Relaxed structures from a DFT study of P substituting for Si at the coincidence interface of tetragonal MoSi2(110) with Ta-terminated WC-type TaN(0001)

They can include metastable forms and reference structures, such as a clean host or a free molecule. Learned potentials proposed many of the starting structures, and made any amorphous part.

A periodic cell (Mo24N27PSi47Ta36), relaxed in r2SCAN with the first 30 atoms held:
135
Lattice="9.0347 0 0 4.4959 7.8367 0 -0.1181 0.2051 24.6637" pbc="T T T"
Si 6.396 1.415 0.064
Si 6.456 6.654 0.063
N 3.025 5.264 20.648
N 9.002 5.301 20.585
N 1.533 2.676 20.651
N 4.552 2.669 20.668
N 7.564 2.652 20.658
N 6.036 5.262 20.691
N 4.522 7.891 20.704
N 7.547 7.896 20.689
N 10.575 7.888 20.663
Ta 10.449 4.485 22.004
Ta 9.118 1.787 22.111
Ta 3.07 1.867 22.112
Ta 4.491 4.326 22.139
Ta 7.537 4.374 22.051
Ta 9.072 7.039 22.062
Ta 12.073 6.965 22.113
Ta 6.097 1.79 22.206
Ta 6.049 6.993 22.217
Si 8.618 5.545 24.273
Si 1.763 1.58 24.407
Si 4.114 2.877 24.397
Si 8.509 3.006 24.384
Si 4.082 5.661 24.409
Si 10.723 6.897 24.375
Mo 4.014 0.326 24.519
Mo 8.524 0.362 24.508
Mo 10.94 4.186 24.495
Mo 6.291 4.3 24.497
Si 9.834 3.405 2.028
Si 0.772 0.792 2.072
Si 5.269 0.771 2.14
Mo 3.042 2.086 2.089
Mo 7.565 2.112 2.092
Si 5.296 3.412 2.073
Si 3.033 4.699 2.051
Si 7.553 4.708 2.063
Mo 5.274 6.015 2.106
Mo 9.813 6.003 2.063
Si 7.566 7.331 2.142
Si 12.057 7.322 2.076
Si 1.926 1.46 4.34
Si 4.149 2.744 4.343
Mo 6.424 4.057 4.349
Mo 10.941 4.058 4.346
Si 8.695 5.364 4.334
Si 10.92 6.655 4.33
Mo 4.176 0.134 4.364
Mo 8.69 0.141 4.352
Si 6.448 1.456 4.359
Si 8.682 2.749 4.356
Si 4.166 5.367 4.361
Si 6.398 6.659 4.363
Si 0.784 0.791 6.603
Si 5.286 0.787 6.632
Mo 3.045 2.1 6.625
Mo 7.557 2.099 6.62
Si 5.304 3.409 6.601
Si 9.834 3.412 6.619
Si 3.02 4.699 6.619
Si 7.533 4.699 6.603
Mo 5.293 6.014 6.624
Mo 9.804 6.021 6.6
Si 7.556 7.338 6.626
Si 12.08 7.333 6.603
Si 8.695 5.383 8.816
Si 10.902 6.652 8.819
Mo 8.71 0.138 8.873
Mo 4.174 0.152 8.899
Si 6.431 1.449 8.887
Si 1.928 1.464 8.937
Si 8.692 2.731 8.875
Si 4.161 2.758 8.906
Mo 6.441 4.06 8.909
Mo 10.933 4.072 8.876
Si 4.175 5.362 8.893
Si 6.417 6.691 8.884
Si 12.017 7.318 10.897
P 7.551 4.75 10.959
Mo 7.551 2.066 11.108
Mo 3.032 2.239 11.127
Mo 5.348 5.977 11.121
Mo 9.746 5.976 11.103
Si 5.348 3.362 11.207
Si 9.764 3.395 11.202
Si 2.997 4.818 11.235
Si 0.791 0.708 11.255
Si 5.288 0.688 11.259
Si 7.548 7.427 11.372
Ta 7.517 4.435 13.404
Ta 12.076 7.058 13.415
Ta 6.002 1.84 13.511
Ta 9.075 1.856 13.516
Ta 4.441 4.401 13.486
Ta 10.632 4.392 13.509
Ta 3.041 1.655 13.622
Ta 5.995 7.021 13.584
Ta 9.072 7.03 13.565
N 7.546 2.664 14.925
N 6.026 5.277 14.939
N 9.045 5.277 14.936
N 1.538 2.66 14.976
N 4.519 2.668 14.98
N 3.031 5.285 14.955
N 7.529 7.835 15.04
N 4.515 7.905 14.969
N 10.556 7.91 14.961
Ta 3.032 1.786 16.413
Ta 6.043 1.797 16.38
Ta 9.057 1.797 16.379
Ta 4.533 4.404 16.372
Ta 7.542 4.402 16.352
Ta 10.553 4.406 16.362
Ta 6.027 7.01 16.41
Ta 9.045 7.01 16.393
Ta 12.055 7.025 16.362
N 1.524 2.663 17.813
N 4.546 2.664 17.827
N 7.546 2.662 17.806
N 3.028 5.283 17.799
N 6.034 5.275 17.814
N 9.042 5.272 17.791
N 4.521 7.887 17.821
N 7.528 7.885 17.836
N 10.556 7.894 17.812
Ta 9.063 1.792 19.247
Ta 7.538 4.407 19.219
Ta 10.551 4.409 19.214
Ta 9.04 7.024 19.232
Ta 12.059 7.015 19.244
Ta 3.036 1.792 19.262
Ta 6.055 1.791 19.262
Ta 4.534 4.407 19.253
Ta 6.031 7.018 19.28

A periodic cell (Mo24N27PSi47Ta36), relaxed in r2SCAN with the first 30 atoms held:
135
Lattice="9.0347 0 0 4.4959 7.8367 0 -0.1181 0.2051 24.6637" pbc="T T T"
Si 6.396 1.415 0.064
Si 6.456 6.654 0.063
N 3.025 5.264 20.648
N 9.002 5.301 20.585
N 1.533 2.676 20.651
N 4.552 2.669 20.668
N 7.564 2.652 20.658
N 6.036 5.262 20.691
N 4.522 7.891 20.704
N 7.547 7.896 20.689
N 10.575 7.888 20.663
Ta 10.449 4.485 22.004
Ta 9.118 1.787 22.111
Ta 3.07 1.867 22.112
Ta 4.491 4.326 22.139
Ta 7.537 4.374 22.051
Ta 9.072 7.039 22.062
Ta 12.073 6.965 22.113
Ta 6.097 1.79 22.206
Ta 6.049 6.993 22.217
Si 8.618 5.545 24.273
Si 1.763 1.58 24.407
Si 4.114 2.877 24.397
Si 8.509 3.006 24.384
Si 4.082 5.661 24.409
Si 10.723 6.897 24.375
Mo 4.014 0.326 24.519
Mo 8.524 0.362 24.508
Mo 10.94 4.186 24.495
Mo 6.291 4.3 24.497
Si 9.833 3.404 2.028
Si 0.771 0.79 2.073
Si 5.268 0.77 2.14
Mo 3.041 2.084 2.09
Mo 7.564 2.111 2.092
Si 5.295 3.411 2.073
Si 3.032 4.698 2.052
Si 7.553 4.707 2.063
Mo 5.274 6.013 2.106
Mo 9.813 6.002 2.064
Si 7.565 7.33 2.143
Si 12.057 7.321 2.076
Si 1.924 1.456 4.342
Si 4.147 2.741 4.342
Mo 6.423 4.055 4.35
Mo 10.939 4.056 4.347
Si 8.694 5.362 4.335
Si 10.919 6.653 4.332
Mo 4.175 0.132 4.365
Mo 8.689 0.139 4.354
Si 6.447 1.454 4.361
Si 8.681 2.746 4.356
Si 4.165 5.365 4.363
Si 6.397 6.657 4.362
Si 0.781 0.787 6.608
Si 5.282 0.782 6.63
Mo 3.039 2.094 6.627
Mo 7.561 2.089 6.622
Si 5.301 3.405 6.599
Si 9.83 3.406 6.622
Si 3.015 4.694 6.619
Si 7.533 4.697 6.601
Mo 5.288 6.019 6.625
Mo 9.801 6.017 6.6
Si 7.553 7.333 6.629
Si 12.081 7.331 6.608
Si 8.7 5.378 8.817
Si 10.906 6.651 8.819
Mo 4.176 0.147 8.9
Mo 8.69 0.122 8.922
Si 1.927 1.462 8.936
Si 6.419 1.452 8.873
Si 8.681 2.733 8.897
Si 4.163 2.754 8.911
Mo 6.421 4.046 8.863
Mo 10.931 4.068 8.877
Si 4.175 5.344 8.877
Si 6.415 6.676 8.903
Si 7.562 4.774 10.901
P 12.023 7.313 10.947
Mo 7.551 2.016 11.115
Mo 3.045 2.245 11.128
Mo 5.305 6 11.122
Mo 9.793 6.002 11.105
Si 5.417 3.399 11.224
Si 9.731 3.42 11.228
Si 3.006 4.787 11.215
Si 0.864 0.749 11.259
Si 5.253 0.721 11.255
Si 7.561 7.383 11.38
Ta 7.532 4.429 13.407
Ta 12.088 7.083 13.406
Ta 6.009 1.84 13.514
Ta 9.08 1.855 13.522
Ta 4.442 4.41 13.484
Ta 10.644 4.399 13.509
Ta 3.046 1.649 13.618
Ta 5.996 7.017 13.583
Ta 9.083 7.03 13.565
N 7.55 2.662 14.926
N 6.026 5.279 14.938
N 9.061 5.281 14.936
N 1.544 2.661 14.975
N 4.522 2.67 14.977
N 3.036 5.296 14.955
N 7.534 7.835 15.04
N 4.515 7.906 14.967
N 10.566 7.912 14.96
Ta 7.547 4.405 16.347
Ta 3.036 1.787 16.411
Ta 6.047 1.8 16.381
Ta 9.061 1.8 16.38
Ta 4.536 4.406 16.371
Ta 10.559 4.408 16.361
Ta 6.031 7.011 16.409
Ta 9.049 7.012 16.392
Ta 12.059 7.027 16.365
N 1.527 2.664 17.813
N 4.548 2.665 17.827
N 7.549 2.664 17.805
N 3.031 5.283 17.799
N 6.037 5.276 17.813
N 9.044 5.273 17.79
N 4.525 7.888 17.821
N 7.531 7.886 17.835
N 10.558 7.896 17.813
Ta 9.065 1.793 19.247
Ta 7.539 4.407 19.218
Ta 10.552 4.41 19.213
Ta 9.041 7.025 19.232
Ta 12.061 7.016 19.244
Ta 3.037 1.793 19.262
Ta 6.056 1.792 19.262
Ta 4.535 4.408 19.253
Ta 6.032 7.018 19.28

A periodic cell (Mo24N27PSi47Ta36), relaxed in r2SCAN with the first 30 atoms held:
135
Lattice="9.0347 0 0 4.4959 7.8367 0 -0.1181 0.2051 24.6637" pbc="T T T"
Si 6.396 1.415 0.064
Si 6.456 6.654 0.063
N 3.025 5.264 20.648
N 9.002 5.301 20.585
N 1.533 2.676 20.651
N 4.552 2.669 20.668
N 7.564 2.652 20.658
N 6.036 5.262 20.691
N 4.522 7.891 20.704
N 7.547 7.896 20.689
N 10.575 7.888 20.663
Ta 10.449 4.485 22.004
Ta 9.118 1.787 22.111
Ta 3.07 1.867 22.112
Ta 4.491 4.326 22.139
Ta 7.537 4.374 22.051
Ta 9.072 7.039 22.062
Ta 12.073 6.965 22.113
Ta 6.097 1.79 22.206
Ta 6.049 6.993 22.217
Si 8.618 5.545 24.273
Si 1.763 1.58 24.407
Si 4.114 2.877 24.397
Si 8.509 3.006 24.384
Si 4.082 5.661 24.409
Si 10.723 6.897 24.375
Mo 4.014 0.326 24.519
Mo 8.524 0.362 24.508
Mo 10.94 4.186 24.495
Mo 6.291 4.3 24.497
Si 9.834 3.406 2.028
Si 0.773 0.793 2.072
Si 5.269 0.773 2.141
Mo 3.043 2.088 2.089
Mo 7.566 2.113 2.091
Si 5.297 3.413 2.073
Si 3.033 4.701 2.051
Si 7.554 4.709 2.063
Mo 5.275 6.016 2.105
Mo 9.814 6.005 2.063
Si 7.567 7.333 2.142
Si 12.058 7.323 2.076
Si 1.927 1.461 4.34
Si 4.15 2.746 4.342
Mo 6.426 4.06 4.347
Mo 10.941 4.061 4.347
Si 8.696 5.367 4.334
Si 10.921 6.658 4.331
Mo 4.178 0.136 4.364
Mo 8.692 0.144 4.351
Si 6.45 1.459 4.36
Si 8.684 2.751 4.357
Si 4.168 5.37 4.362
Si 6.4 6.663 4.359
Si 0.786 0.795 6.607
Si 5.287 0.79 6.631
Mo 3.048 2.098 6.622
Mo 7.561 2.099 6.62
Si 5.307 3.411 6.599
Si 9.835 3.412 6.626
Si 3.018 4.7 6.612
Si 7.537 4.704 6.6
Mo 5.294 6.021 6.618
Mo 9.804 6.028 6.604
Si 7.556 7.341 6.631
Si 12.083 7.338 6.602
Si 4.18 5.365 8.847
Si 8.706 5.385 8.824
Si 10.909 6.662 8.819
Mo 8.72 0.139 8.88
Mo 4.171 0.158 8.92
Si 6.436 1.449 8.886
Si 1.932 1.477 8.941
Si 8.686 2.746 8.89
Si 4.169 2.761 8.899
Mo 6.422 4.058 8.868
Mo 10.937 4.076 8.868
Si 6.42 6.68 8.909
Si 7.564 4.781 10.917
Si 12.027 7.334 10.908
Mo 7.551 2.053 11.112
Mo 3.042 2.31 11.13
Mo 5.282 5.983 11.137
Mo 9.832 5.975 11.102
Si 5.435 3.386 11.226
Si 9.702 3.393 11.231
Si 0.811 0.729 11.263
Si 5.277 0.703 11.265
P 2.987 4.815 11.275
Si 7.551 7.408 11.376
Ta 7.514 4.422 13.422
Ta 12.073 7.101 13.432
Ta 6.002 1.836 13.521
Ta 9.063 1.844 13.535
Ta 4.425 4.407 13.475
Ta 10.645 4.389 13.499
Ta 3.036 1.642 13.602
Ta 5.987 7.016 13.581
Ta 9.076 7.019 13.563
N 7.542 2.658 14.934
N 6.014 5.274 14.937
N 9.053 5.271 14.935
N 1.536 2.656 14.972
N 4.514 2.664 14.975
N 3.029 5.288 14.958
N 7.529 7.83 15.034
N 4.515 7.904 14.977
N 10.55 7.911 14.964
Ta 3.031 1.784 16.408
Ta 6.04 1.797 16.384
Ta 9.057 1.796 16.385
Ta 4.529 4.402 16.369
Ta 7.54 4.401 16.35
Ta 10.553 4.405 16.36
Ta 6.027 7.008 16.409
Ta 9.043 7.008 16.392
Ta 12.053 7.024 16.368
N 1.524 2.662 17.812
N 4.543 2.663 17.826
N 7.545 2.662 17.808
N 3.027 5.281 17.798
N 6.033 5.274 17.813
N 9.041 5.27 17.79
N 4.521 7.885 17.824
N 7.527 7.884 17.833
N 10.554 7.893 17.814
Ta 9.063 1.791 19.249
Ta 7.537 4.406 19.219
Ta 10.55 4.408 19.213
Ta 9.039 7.024 19.232
Ta 12.059 7.014 19.245
Ta 3.035 1.792 19.261
Ta 6.054 1.791 19.263
Ta 4.533 4.407 19.253
Ta 6.031 7.017 19.28

A periodic cell (Mo24N27PSi47Ta36), relaxed in r2SCAN with the first 30 atoms held:
135
Lattice="9.0347 0 0 4.4959 7.8367 0 -0.1181 0.2051 24.6637" pbc="T T T"
Si 6.396 1.415 0.064
Si 6.456 6.654 0.063
N 3.025 5.264 20.648
N 9.002 5.301 20.585
N 1.533 2.676 20.651
N 4.552 2.669 20.668
N 7.564 2.652 20.658
N 6.036 5.262 20.691
N 4.522 7.891 20.704
N 7.547 7.896 20.689
N 10.575 7.888 20.663
Ta 10.449 4.485 22.004
Ta 9.118 1.787 22.111
Ta 3.07 1.867 22.112
Ta 4.491 4.326 22.139
Ta 7.537 4.374 22.051
Ta 9.072 7.039 22.062
Ta 12.073 6.965 22.113
Ta 6.097 1.79 22.206
Ta 6.049 6.993 22.217
Si 8.618 5.545 24.273
Si 1.763 1.58 24.407
Si 4.114 2.877 24.397
Si 8.509 3.006 24.384
Si 4.082 5.661 24.409
Si 10.723 6.897 24.375
Mo 4.014 0.326 24.519
Mo 8.524 0.362 24.508
Mo 10.94 4.186 24.495
Mo 6.291 4.3 24.497
Si 9.832 3.408 2.027
Si 0.771 0.795 2.071
Si 5.267 0.774 2.139
Mo 3.041 2.089 2.089
Mo 7.564 2.115 2.091
Si 5.295 3.415 2.072
Si 3.032 4.702 2.051
Si 7.552 4.711 2.063
Mo 5.273 6.018 2.105
Mo 9.812 6.006 2.063
Si 7.565 7.334 2.142
Si 12.056 7.325 2.076
Mo 8.687 0.147 4.349
Si 1.923 1.465 4.339
Si 4.147 2.75 4.341
Mo 6.421 4.063 4.347
Mo 10.938 4.065 4.346
Si 8.692 5.37 4.334
Si 10.917 6.661 4.33
Mo 4.173 0.139 4.365
Si 6.444 1.462 4.356
Si 8.679 2.754 4.355
Si 4.164 5.373 4.362
Si 6.395 6.665 4.362
Si 0.779 0.799 6.601
Si 5.282 0.797 6.633
Mo 3.041 2.106 6.623
Mo 7.555 2.104 6.614
Si 5.299 3.416 6.602
Si 9.832 3.42 6.615
Si 3.018 4.707 6.618
Si 7.53 4.708 6.598
Mo 5.289 6.027 6.623
Mo 9.799 6.031 6.604
Si 7.552 7.346 6.628
Si 12.076 7.343 6.601
Si 8.676 2.749 8.849
Si 8.687 5.398 8.819
Si 10.902 6.663 8.822
Mo 4.17 0.17 8.917
Mo 8.707 0.155 8.873
Si 1.924 1.468 8.921
Si 6.426 1.461 8.893
Si 4.154 2.77 8.914
Mo 6.416 4.056 8.87
Mo 10.924 4.077 8.877
Si 4.168 5.373 8.887
Si 6.416 6.686 8.9
Si 7.545 4.787 10.924
Si 12.021 7.343 10.903
Mo 7.574 2.093 11.116
Mo 2.967 2.287 11.13
Mo 5.316 6.006 11.124
Mo 9.774 5.967 11.093
Si 5.393 3.403 11.225
P 9.762 3.451 11.223
Si 3.037 4.853 11.231
Si 0.802 0.709 11.254
Si 5.286 0.703 11.277
Si 7.556 7.412 11.374
Ta 7.51 4.436 13.435
Ta 12.076 7.046 13.424
Ta 6.024 1.84 13.517
Ta 9.084 1.848 13.514
Ta 4.437 4.404 13.493
Ta 10.634 4.374 13.489
Ta 3.065 1.639 13.606
Ta 5.995 7.023 13.585
Ta 9.087 7.016 13.565
N 7.549 2.654 14.932
N 6.019 5.277 14.943
N 9.051 5.271 14.941
N 1.546 2.651 14.974
N 4.527 2.663 14.978
N 3.028 5.28 14.955
N 7.537 7.828 15.039
N 4.518 7.902 14.97
N 10.559 7.905 14.963
Ta 3.036 1.782 16.409
Ta 6.046 1.793 16.384
Ta 9.061 1.793 16.379
Ta 4.534 4.4 16.374
Ta 7.544 4.399 16.353
Ta 10.556 4.401 16.358
Ta 6.03 7.008 16.411
Ta 9.048 7.006 16.394
Ta 12.057 7.021 16.365
N 1.527 2.66 17.811
N 4.547 2.661 17.827
N 7.549 2.659 17.808
N 3.029 5.279 17.799
N 6.035 5.272 17.816
N 9.044 5.268 17.791
N 4.523 7.884 17.822
N 7.53 7.882 17.835
N 10.558 7.891 17.814
Ta 9.064 1.791 19.247
Ta 7.539 4.405 19.22
Ta 10.552 4.407 19.213
Ta 9.041 7.023 19.233
Ta 12.06 7.013 19.245
Ta 3.037 1.791 19.261
Ta 6.056 1.79 19.263
Ta 4.535 4.406 19.254
Ta 6.032 7.016 19.281

A periodic cell (Mo24N27PSi47Ta36), relaxed in r2SCAN with the first 30 atoms held:
135
Lattice="9.0347 0 0 4.4959 7.8367 0 -0.1181 0.2051 24.6637" pbc="T T T"
Si 6.396 1.415 0.064
Si 6.456 6.654 0.063
N 3.025 5.264 20.648
N 9.002 5.301 20.585
N 1.533 2.676 20.651
N 4.552 2.669 20.668
N 7.564 2.652 20.658
N 6.036 5.262 20.691
N 4.522 7.891 20.704
N 7.547 7.896 20.689
N 10.575 7.888 20.663
Ta 10.449 4.485 22.004
Ta 9.118 1.787 22.111
Ta 3.07 1.867 22.112
Ta 4.491 4.326 22.139
Ta 7.537 4.374 22.051
Ta 9.072 7.039 22.062
Ta 12.073 6.965 22.113
Ta 6.097 1.79 22.206
Ta 6.049 6.993 22.217
Si 8.618 5.545 24.273
Si 1.763 1.58 24.407
Si 4.114 2.877 24.397
Si 8.509 3.006 24.384
Si 4.082 5.661 24.409
Si 10.723 6.897 24.375
Mo 4.014 0.326 24.519
Mo 8.524 0.362 24.508
Mo 10.94 4.186 24.495
Mo 6.291 4.3 24.497
Si 9.833 3.405 2.026
Si 3.032 4.7 2.05
Si 0.771 0.792 2.07
Si 5.268 0.772 2.138
Mo 3.041 2.087 2.091
Mo 7.564 2.113 2.091
Si 5.295 3.413 2.071
Si 7.552 4.709 2.061
Mo 5.273 6.015 2.105
Mo 9.812 6.004 2.066
Si 7.565 7.332 2.141
Si 12.055 7.322 2.072
Mo 8.687 0.142 4.346
Si 1.926 1.462 4.338
Si 4.148 2.746 4.338
Mo 6.422 4.059 4.349
Mo 10.94 4.059 4.347
Si 8.694 5.366 4.331
Si 10.919 6.657 4.329
Mo 4.174 0.138 4.365
Si 6.446 1.457 4.358
Si 8.68 2.75 4.352
Si 4.163 5.369 4.36
Si 6.395 6.66 4.359
Si 0.773 0.789 6.573
Si 5.28 0.791 6.632
Mo 3.027 2.093 6.643
Mo 7.559 2.096 6.616
Si 5.301 3.411 6.597
Si 9.822 3.419 6.611
Si 3.016 4.698 6.619
Si 7.533 4.703 6.599
Mo 5.289 6.022 6.619
Mo 9.804 6.025 6.602
Si 7.555 7.33 6.618
Si 12.08 7.337 6.607
Si 8.704 5.39 8.823
Si 10.905 6.658 8.821
Mo 4.15 0.174 8.89
Mo 8.731 0.155 8.87
Si 6.437 1.442 8.884
P 1.955 1.487 8.931
Si 4.201 2.787 8.909
Si 8.665 2.762 8.893
Mo 10.932 4.046 8.866
Mo 6.423 4.056 8.857
Si 4.167 5.375 8.889
Si 6.425 6.657 8.898
Si 7.56 4.77 10.906
Si 12.025 7.315 10.89
Mo 7.549 2.05 11.111
Mo 3.015 2.237 11.078
Mo 5.32 5.995 11.122
Mo 9.777 5.998 11.093
Si 5.397 3.396 11.223
Si 9.721 3.424 11.242
Si 2.997 4.811 11.232
Si 0.789 0.704 11.3
Si 5.272 0.699 11.263
Si 7.545 7.399 11.395
Ta 7.527 4.431 13.415
Ta 12.079 7.064 13.419
Ta 6.012 1.838 13.517
Ta 9.074 1.851 13.533
Ta 4.439 4.403 13.489
Ta 10.641 4.396 13.515
Ta 3.043 1.65 13.598
Ta 5.99 7.014 13.592
Ta 9.081 7.028 13.568
N 7.545 2.657 14.93
N 6.023 5.276 14.944
N 9.058 5.279 14.94
N 1.541 2.658 14.976
N 4.52 2.665 14.976
N 3.034 5.287 14.96
N 7.532 7.837 15.036
N 4.518 7.905 14.975
N 10.558 7.91 14.963
Ta 3.035 1.786 16.408
Ta 6.045 1.797 16.383
Ta 9.06 1.797 16.384
Ta 4.534 4.403 16.374
Ta 7.544 4.403 16.35
Ta 10.556 4.406 16.365
Ta 6.03 7.01 16.412
Ta 9.047 7.011 16.394
Ta 12.057 7.025 16.366
N 1.527 2.662 17.814
N 4.546 2.663 17.826
N 7.548 2.663 17.808
N 3.03 5.282 17.8
N 6.036 5.274 17.815
N 9.043 5.271 17.792
N 4.523 7.886 17.824
N 7.53 7.885 17.835
N 10.558 7.894 17.814
Ta 9.064 1.792 19.249
Ta 7.538 4.407 19.219
Ta 10.552 4.409 19.215
Ta 9.041 7.024 19.233
Ta 12.06 7.015 19.245
Ta 3.037 1.792 19.262
Ta 6.056 1.791 19.263
Ta 4.535 4.407 19.254
Ta 6.032 7.018 19.281

A periodic cell (Mo24N27PSi47Ta36), relaxed in r2SCAN with the first 30 atoms held:
135
Lattice="9.0347 0 0 4.4959 7.8367 0 -0.1181 0.2051 24.6637" pbc="T T T"
Si 6.396 1.415 0.064
Si 6.456 6.654 0.063
N 3.025 5.264 20.648
N 9.002 5.301 20.585
N 1.533 2.676 20.651
N 4.552 2.669 20.668
N 7.564 2.652 20.658
N 6.036 5.262 20.691
N 4.522 7.891 20.704
N 7.547 7.896 20.689
N 10.575 7.888 20.663
Ta 10.449 4.485 22.004
Ta 9.118 1.787 22.111
Ta 3.07 1.867 22.112
Ta 4.491 4.326 22.139
Ta 7.537 4.374 22.051
Ta 9.072 7.039 22.062
Ta 12.073 6.965 22.113
Ta 6.097 1.79 22.206
Ta 6.049 6.993 22.217
Si 8.618 5.545 24.273
Si 1.763 1.58 24.407
Si 4.114 2.877 24.397
Si 8.509 3.006 24.384
Si 4.082 5.661 24.409
Si 10.723 6.897 24.375
Mo 4.014 0.326 24.519
Mo 8.524 0.362 24.508
Mo 10.94 4.186 24.495
Mo 6.291 4.3 24.497
Si 9.835 3.405 2.026
Si 3.035 4.699 2.049
Si 0.773 0.792 2.07
Si 5.27 0.771 2.139
Mo 3.044 2.086 2.091
Mo 7.567 2.112 2.091
Si 5.298 3.412 2.072
Si 7.556 4.709 2.059
Mo 5.276 6.015 2.106
Mo 9.815 6.004 2.066
Si 7.568 7.331 2.141
Si 12.059 7.322 2.075
Si 1.928 1.458 4.337
Si 4.15 2.743 4.34
Mo 6.429 4.058 4.343
Mo 10.944 4.056 4.348
Si 8.698 5.364 4.333
Si 10.923 6.655 4.328
Mo 4.178 0.135 4.366
Mo 8.694 0.141 4.353
Si 6.452 1.457 4.356
Si 8.686 2.749 4.354
Si 4.17 5.367 4.359
Si 6.402 6.659 4.361
Si 0.789 0.791 6.604
Si 5.297 0.779 6.622
Mo 3.062 2.106 6.645
Mo 7.563 2.096 6.616
Si 5.315 3.412 6.569
Si 9.84 3.408 6.62
Si 3.021 4.708 6.608
Si 7.538 4.698 6.604
Mo 5.297 6.015 6.62
Mo 9.805 6.019 6.602
Si 7.56 7.34 6.629
Si 12.085 7.333 6.604
Si 8.702 5.378 8.818
Si 10.902 6.648 8.823
Mo 8.712 0.136 8.869
Mo 4.179 0.184 8.892
Si 1.896 1.442 8.942
Si 6.453 1.427 8.886
P 4.145 2.744 8.905
Si 8.682 2.747 8.889
Mo 6.404 4.036 8.859
Mo 10.964 4.054 8.866
Si 4.17 5.382 8.89
Si 6.427 6.667 8.899
Si 7.57 4.76 10.895
Si 12.03 7.313 10.9
Mo 7.56 2.048 11.11
Mo 3.062 2.251 11.085
Mo 5.323 5.988 11.122
Mo 9.775 5.989 11.092
Si 9.751 3.407 11.226
Si 2.999 4.821 11.245
Si 0.821 0.723 11.27
Si 5.294 0.689 11.274
Si 5.45 3.413 11.274
Si 7.559 7.397 11.383
Ta 7.518 4.429 13.411
Ta 12.074 7.055 13.423
Ta 6.004 1.832 13.522
Ta 9.065 1.848 13.526
Ta 4.434 4.408 13.496
Ta 10.632 4.391 13.516
Ta 3.038 1.651 13.6
Ta 5.989 7.02 13.584
Ta 9.077 7.027 13.567
N 7.544 2.656 14.929
N 6.019 5.277 14.941
N 9.052 5.277 14.939
N 1.537 2.657 14.975
N 4.516 2.664 14.976
N 3.029 5.287 14.962
N 7.529 7.836 15.035
N 4.513 7.903 14.973
N 10.553 7.909 14.965
Ta 7.541 4.402 16.349
Ta 3.031 1.785 16.408
Ta 6.041 1.796 16.384
Ta 9.057 1.796 16.383
Ta 4.531 4.402 16.375
Ta 10.552 4.405 16.365
Ta 6.027 7.009 16.41
Ta 9.043 7.01 16.394
Ta 12.054 7.024 16.367
N 1.524 2.662 17.813
N 4.544 2.663 17.827
N 7.546 2.662 17.807
N 3.027 5.282 17.801
N 6.034 5.274 17.815
N 9.04 5.271 17.791
N 4.521 7.886 17.823
N 7.527 7.884 17.835
N 10.555 7.893 17.814
Ta 9.063 1.792 19.248
Ta 7.537 4.406 19.219
Ta 10.55 4.408 19.215
Ta 9.039 7.024 19.233
Ta 12.059 7.015 19.246
Ta 3.035 1.792 19.262
Ta 6.055 1.791 19.263
Ta 4.534 4.407 19.254
Ta 6.031 7.017 19.281
